First-principles data

When a Rh substitutional on Hf (Rh_Hf) in monoclinic hafnium oxide (charge 0, spin 1/2, about C1 symmetry, nucleus: Hf with 7 O at 2.04 to 2.22 Å, 3.17 Å from the atom with the most spin) is calculated with r2SCAN on HSE06 geometries (remark: hardly checked against measurements for such a metal; the isotropic part lacks core polarization), the A_iso(¹⁷⁷Hf) is 13.6 MHz and the ¹⁷⁷Hf anisotropic hyperfine parameter b (A∥ = a + 2b) is 1.01 MHz.